Calculated properties

r2SCAN+rVV10 on r2SCAN geometries gives decohesion at a (111) layer of germanium atoms substituting for iridium in Ir (space group Fm3̄m, #225) (Γ_Ge = 3.91 nm⁻² (1 per 4 primitive 2D cells), cell charge q = 0, cleaved between atomic planes spaced by 2.22 Å) (remark: the same calculation in r2SCAN missed its lab check) an E_seg per Ge atom (bulk → relaxed cleavage surface, negative values weaken cohesion) of -1.16 eV and a change in relaxed work of separation ΔW_sep/W_sep,0 relative to the pure crystal of -12.3 %.
transition-state theory with Eckart tunneling on PBE0-D3(BJ)//ωB97X-D3(BJ) gives the vapor-phase conversion of TaHBr₄ and SiH₄ into TaH₂Br₃ and SiH₃Br by exchange of ligands (remark: not checked against measurements) a log10 of the bimolecular rate constant in cm³/(molecule·s) at 100 °C (high-pressure limit) of -24.5, a log10 of the bimolecular rate constant in cm³/(molecule·s) at 200 °C (high-pressure limit) of -22.2, a log10 of the bimolecular rate constant in cm³/(molecule·s) at 300 °C (high-pressure limit) of -20.7 and a log10 of the bimolecular rate constant in cm³/(molecule·s) at 400 °C (high-pressure limit) of -19.6.
r2SCAN+rVV10 gives the reaction WF6 → WF5* + F* (dissociative adsorption) on W(110), with half a layer of O in threefold hollows (2×1) (1.13 nm² cell) (remark: not checked against measurements; a structure isn't fully relaxed) a reaction energy from separated reactants to product of -0.92 eV.
PBEsol at r2SCAN's lattice gives O on As's site in zinc-blende AlAs (space group F-43m) (charge -1, Cs symmetry, local vibrational mode: the highest of 8) an ω_harm (64-site cell, 1 k-point) of 580 cm⁻¹.
r2SCAN+rVV10 gives the etch step (*N)SiF3 + HF(g) → *NH + SiF4(g) (HF breaking the last Si-N back bond; once the site has reacted with 2 HF) on a-Si₃N₄ with 4.3 NH₂/nm² and 4.3 NH/nm² (four-coordinate Si site, Si-F = 1.57/1.58/1.59 Å and Si-N = 1.68 Å in the initial state, 1.68 Å bond dissociates, 1.16 nm² periodic cell) (remark: one patch of a glass that a learned potential made; one site of one small amorphous model; the reference surface relaxed to a lower form; the surface is metastable, as it has a lower form) a slab valence band maximum (VBM) including surface states, relative to vacuum, before reaction of -5.09 eV and an energy of the lowest unoccupied state of the initial slab, referenced to vacuum of -0.94 eV.
DFT-HSE06 predicts that vacancy-compensated Ba-doped Pca2₁ Hf₀.₇₅Zr₀.₂₅O₂, Ba on 6.25% of cation sites and vacancies on 3.12% of O sites (fully relaxed, one Hf₂₃Zr₇Ba₂O₆₂ special quasirandom structure (SQS), single-domain, x_1 along the long axis and x_3 along P, with P referenced to fluorite) (remark: not checked against measurements) has a piezoelectric charge constant d33 of -1.9 pm/V, a piezoelectric charge constant d31 of -3.9 pm/V, a piezoelectric charge constant d32 of -3.8 pm/V, a piezoelectric charge constant d15 of -7.1 pm/V, a piezoelectric charge constant d24 of 3.8 pm/V and a d33,f (clamped film, along c) of -4.09 pm/V.
DFT-r2SCAN gives an In atom (bonded to 5 O; to 6 O without the defect; 2.45 Å from the defect) at an O vacancy holding two H (charge 0; as two H on metals; the missing O was bonded to 2 In and 2 Zn; nearest metals Zn at 1.9 Å, In at 2.2 Å, In at 2.5 Å, Zn at 2.7 Å and Zn at 3.6 Å) in amorphous InZnO_x (In/Zn = 1/5) (remark: not checked against measurements; a learned potential made the glass; with the core hole its sign may differ) an In 1s binding energy shift in the initial-state approximation, relative to the In mean in the pristine film of 0.22 eV and an initial-state In 1s core-level shift (CLS) from the same atom's binding energy in the pristine structure of -0.01 eV.
CCSD(T)//PBE0-D3(BJ) predicts that the gas-phase reaction NiI2 + NH3 → NiI(NH2) + HI (remark: not checked against measurements; the saddle lies below the separated products; the program warned about an electronic state; the barrier from the reactants' complex may be much higher) has a ΔH^‡ at 298 K for one step, referenced to isolated reactants of 80.0 kJ mol⁻¹.
binary-encounter-Bethe (BEB) theory on G0W0 levels//ωB97X-D3(BJ) gives gaseous ZrCl(NH2)3 (name: triamidochlorozirconium) (remark: not checked against measurements) a 10 eV total electron ionisation (EI) cross-section of 0.0583 Å², a 12 eV total electron ionisation (EI) cross-section of 0.971 Å², a 15 eV total electron ionisation (EI) cross-section of 3.35 Å², a 20 eV total electron ionisation (EI) cross-section of 7.23 Å², a 30 eV total electron ionisation (EI) cross-section of 12.3 Å² and a 50 eV total electron ionisation (EI) cross-section of 16.3 Å².
DFT-r2SCAN gives CW (space group P6̄m2, #187) (WC prototype, under negative hydrostatic pressure) a 3B (3 × bulk modulus) of 1211 GPa.
DFT-PBEsol gives the band of the bend of OH bonded to Ga and In (the higher in wavenumber of 2 such; one mode per cell) at the reacting site after the step O-Si(SiCl3)Cl2* + H2O → O-Si(SiCl3)Cl(OH)* + HCl (earlier: Si2Cl6 binds at O-H and loses Cl as HCl; SiCl3 = trichlorosilyl) on amorphous InGaZnO₄ with 6.9 OH/nm² (cell covering 1.2 square nanometres) (remark: not checked against measurements; one small patch, and a learned potential made the glass; another conformer than in r2SCAN+rVV10; the product may have lower forms; rough, from few k-points) an integrated IR absorption intensity per cell, summed over both in-plane polarisations of 120 km/mol.
DFT-r2SCAN predicts that Au substituting for Ge (Au_{Ge}) in argutite (GeO₂) (net spin moment: 1 μB for charge 0, 2 μB for charge -1) (remark: such energies were too low in their lab check) has a vertical photoionisation energy for electron release from charge state -1 of 1.58 eV and a vertical emission energy for radiative hole capture at charge state -1 of 0.92 eV.
transition-state theory on HSE06-D3(BJ)//r2SCAN+rVV10 with a ωB97M-V cluster correction gives the reaction O-TiBr3* + H2O → O-TiBr2(OH)* + HBr (co-reactant's ligand exchange; following O-H* + TiBr4 → O-TiBr3* + HBr; the grafted Ti is bonded to one O of the surface) on (101) surface of α-cristobalite SiO₂ with 4.9 Q³ silanols per nm² (calculated in a cell of 1.63 square nanometers) (remark: r2SCAN+rVV10 missed its lab check on barriers) a common logarithm of the rate coefficient in s⁻¹ for reaction from the adsorbed state at T = 400 °C of 5.1.
r2SCAN+rVV10 on rev-vdW-DF2 geometries gives an ordered monolayer of the sulfonic acid C8H18O3S (R-SO3H → RSO3* + H*, R = octyl, H* on a surface anion) on clean rutile SnO₂(110) slab (grafting density 3.11 molecules/nm², 2 per simulation cell) (remark: this kind of calculation missed its lab check; sensitive to the slab's thickness; such changes were mostly too negative) a work function shift ΔΦ on coating (vacuum-level step, excluding band bending) of -1.31 eV.
rev-vdW-DF2 predicts that the reaction Ni(tmeda)Cl2* → Ni(tmeda)Cl* + Cl* on Ni/Si-terminated NiSi(111) precovered with 2.6 Si per nm² (1.54 nm² cell, tmeda: tetramethylethylenediamine) (remark: the surface itself rearranges; further bonds break past the saddle) has a Ni-Cl bond length in the transition state (breaking bond) of 3.08 angstrom, an absolute value of the transition-state imaginary frequency, frozen slab of 59 cm⁻¹, a net Bader charge of the adsorbate at the transition state of -0.82 e and a zero-point vibrational energy correction to the forward reaction barrier of 0.00 eV.
DFT-r2SCAN predicts that an O atom (bonded to 3 In; 3.80 Å from the defect) at an O vacancy (charge 0; the missing O was bonded to 4 In; nearest metals In at 1.8 Å, In at 2.0 Å, In at 2.4 Å, In at 2.7 Å and In at 3.6 Å) in amorphous oxide with a metal composition of In:Ga:Zn = 4:1:1 (remark: not checked against measurements; a learned potential made the glass; it may ionize in a larger cell; with the core hole its sign may differ) has an O 1s binding energy shift in the initial-state approximation, relative to the O mean in the pristine film of -0.26 eV and an initial-state O 1s core-level shift (CLS) from the same atom's binding energy in the pristine structure of -0.07 eV.
transition-state theory with Eckart tunneling on PBE0-D3(BJ)//ωB97X-D3(BJ) predicts that the gas-phase abstraction Rh(acac)(cod) + CH3 → Rh(CH3C(O)CHC(CH2)O)(cod) + CH4 (acac: acetylacetonate, cod: 1,5-cyclooctadiene) (remark: not checked against measurements) has a log10 of the bimolecular rate constant in cm³/(molecule·s) at 100 °C (high-pressure limit) of -16.0, a log10 of the bimolecular rate constant in cm³/(molecule·s) at 200 °C (high-pressure limit) of -15.4, a log10 of the bimolecular rate constant in cm³/(molecule·s) at 300 °C (high-pressure limit) of -15.0 and a log10 of the bimolecular rate constant in cm³/(molecule·s) at 400 °C (high-pressure limit) of -14.7.
DFT-r2SCAN predicts that V on In's site in zinc-blende InAs (space group F-43m) (neutral, 2 unpaired electrons) has a d(V–As) for the 4 closest As atoms of 2.50 angstrom.
r2SCAN+rVV10 predicts that a short-circuited metal-ferroelectric-metal capacitor with (001)-oriented Pca21 HfO₂ and RhAl(110) electrodes (8 cation planes thick, CsCl-type RhAl strained to fit the film, abrupt single-domain model, polarization counted from cubic fluorite, polarized from bottom to top, with one O moved from the film's outermost layer into the electrode at the top interface, one per 79 Å², neutral cell, planes counted from the interface that the polarization points away from) (remark: not checked against measurements; an electrode reconstructed) has a defect-induced band shift in cation layer 7 with respect to the Fermi level of -0.18 eV and a defect-induced band shift in cation layer 8 with respect to the Fermi level of -0.16 eV.
binary-encounter-Bethe (BEB) theory on G0W0 levels//ωB97X-D3(BJ) predicts that gaseous ZnBr2 (name: zinc dibromide) (remark: not checked against measurements) has a Maxwellian-averaged ionization rate coefficient at an electron temperature of 2 eV of 3.1e-16 m³/s, a Maxwellian-averaged ionization rate coefficient at an electron temperature of 3 eV of 2.7e-15 m³/s, a Maxwellian-averaged ionization rate coefficient at an electron temperature of 5 eV of 1.8e-14 m³/s and a Maxwellian-averaged ionization rate coefficient at an electron temperature of 10 eV of 8.6e-14 m³/s.
rev-vdW-DF2 gives the Ir_Co defect 4.1 Å beneath the Al/Co-terminated (110) surface of CoAl (remark: this method missed its lab check on pure metals) an energy to replace one cobalt atom with iridium, using solid iridium and ferromagnetic solid cobalt as reservoirs of -0.57 eV.
rev-vdW-DF2 gives a cluster of 3 cobalt atoms on the bare La₂O₃(0001) surface, hexagonal polymorph (lowest-lying isomer found, unreacted with the support) (remark: the same calculation in r2SCAN+rVV10 missed its lab check) a cluster binding energy per atom vs. separated adatoms on the surface (positive = bound) of 1.61 eV, a detachment energy of one atom to an isolated adatom of 2.61 eV, an energy per metal atom referenced to the bulk phase of the metal of 2.06 eV and a cohesive energy per atom of the adsorbed cluster, including its bonding to the surface, vs. free atoms (positive = bound) of 3.11 eV.
DFT-r2SCAN predicts that vacancy-assisted La migration in CTi (space group Fm3̄m, #225) (substitutional on the Ti site, paired with a Ti vacancy, chemical potentials limited by the elemental phases or spontaneous vacancy formation, competing compounds neglected) (remark: this method missed its lab check; a lower path may be missing; diffusion in real samples may be far faster) has an activation energy for diffusion including vacancy formation in the titanium-rich limit of 6.71 eV and an activation energy for diffusion including vacancy formation in the carbon-rich limit of 5.91 eV.
DFT-HSE06 gives Re on Al's site in α-Al2O3 (space group R-3c) (net spin 1 μB at charge +3 and 2 μB at charge +2) (remark: such energies were too low in their lab check) a vertical PL energy, conduction band electron captured by the defect at q = +3 of 5.80 eV, a vertical photoionisation energy for electron release from charge state +2 of 8.07 eV and a vertical photoionization energy for hole emission from charge state +3 of 2.31 eV.
rev-vdW-DF2 gives an ordered monolayer of the carboxylic acid C5H10O2 (R-COOH → RCOO* + ½ H2, R = butyl) on unmodified copper (110) (grafting density 3.72 molecules/nm², 1 per simulation cell) (remark: this kind of calculation missed its lab check) a SAM thickness (uncoated surface's top atom to molecules' top atom, H atoms excluded) of 6.0 angstrom.
HISS gives Ca on Y's site in cubic Y2O3 (space group Ia-3) (on the Y site with 6 O neighbours at a mean 2.28 Å, net spin 1 μB at charge 0 and 0 μB at charge -1) (remark: the same atoms are lower as another defect; the host also self-traps holes; such values missed their lab check) a vertical photoionization energy for hole emission from charge state 0 of 2.61 eV.
RPBE on r2SCAN geometries predicts that Ta on Zr's site in amorphous Zr41Si11N48 (mean over sites) (remark: not checked against measurements; a learned potential made the glass) has a site-substitution energy against elemental bulk Ta and Zr of 0.98 eV.
LAK on r2SCAN geometries predicts that an H atom (of a hydroxyl; nearest O at 0.967 and 2.69 Å; its O has Zn at 2.07 Å (which has 4 O), Zn at 2.07 Å (4 O), In at 2.26 Å (6 O)) at an O vacancy holding two H (charge +2; as one H on metal and a hydroxyl; the missing O was bonded to 4 In; nearest metals In at 2.1 Å, In at 2.3 Å, In at 2.3 Å, In at 2.6 Å and Ga at 3.5 Å) in amorphous oxide with a metal composition of In:Ga:Zn = 3:1:2 (remark: such values missed their lab check, which had only other elements; a learned potential made the glass) has a NQCC C_Q for ²H of 0.304 MHz and an asymmetry parameter η of the electric field gradient tensor of 0.02.
CCSD(T)//ωB97X-D3(BJ) gives the gas-phase dissociative electron attachment e⁻ + YEt2(NH2) → YEt2 + NH2⁻ (remark: not checked against measurements) a reaction threshold energy from thermochemistry at 0 K of 3.60 eV.
r2SCAN+rVV10//rev-vdW-DF2 gives the reaction CH3C* → CH2C* + H* on Si/Ti-terminated Ti5Si3(0001) (remark: not checked against measurements; run without spin, with rev-vdW-DF2's change with spin added; the program warned about an electronic state; an adsorbed atom has sunk below the surface) an energy of reaction with all species adsorbed separately of -0.98 eV.
LC-ωPBE-D3(BJ)/SMD//B3LYP-D4 gives the aqueous oxidation of the In-P bond of In(OH)2(H2O)-PH2 (a cluster model of InP) by HO2⁻ (3 further explicit waters, etchant at 1 mol/L, multistep oxidation) (remark: this method missed its lab check; in ωB97M-V/SMD it lies below a neighboring minimum, so is no barrier from that side; includes the metal's uptake of water; the metal may hold too few waters) a ΔG(separated reactants → transition state 2) for forming the In–O bond at 25 °C of -355.8 kJ mol⁻¹.
RPBE at r2SCAN's lattice gives B on C's site next to a vacancy of C in 3C-SiC (space group F-43m) (3C polytype, charge +1, Cs symmetry) a mean separation of the defect's boron atom from 3 neighbouring silicon atoms of 1.901 angstrom.